Simulation summary

Within PBEsol+DMFT at 600 K with a fixed double counting, Fe6Zn5 (No. 12) (double counting: fixed, bands: pbesol, kelvin: 600) is found to have a magnetic ions' share of the states at the poorer edge of the gap by DMFT, taken as 0 if there is no gap or a wide band sets it of 0.00 % and a mean lasting moment of the Fe atoms by DMFT of 1.69 μB.
Within r2SCAN, Sr2Pd3 (Cmce) is found to have a bulk modulus of 66 GPa.